Computed values

When the (11-20) surface of Si2CGe in P3m1 (5.1 Å film) is calculated with LDA, the mean density of states in a window of roughly ±0.2 eV centred on EF is 0.424 states/eV per atom.
When a (001) slab of layered perovskite Sr2VO4 (19.1 Å film) is calculated with GGA-PBEsol, the mean density of states in a window of roughly ±0.2 eV centred on EF is 0.358 states/eV per atom, the degree of spin polarisation around EF is 83.99 % and the largest atomic spin magnetic moment is 0.700 Bohr magnetons.
We ran r²SCAN on a (11-20) slab of Fe1 Li1 S1 Se1 in P3m1 (7.0 Å film) (remark: doubtful) and found that its mean density of states in a window of roughly ±0.2 eV centred on EF is 0.659 states/eV per atom.
We ran GGA-PBEsol on a (110) slab of Heusler Co2MnGa (8.0 Å film) and found that its mean density of states in a window of roughly ±0.2 eV centred on EF is 1.000 states/eV per atom, its degree of spin polarisation around EF is 22.45 % and its largest atomic spin magnetic moment is 3.015 Bohr magnetons.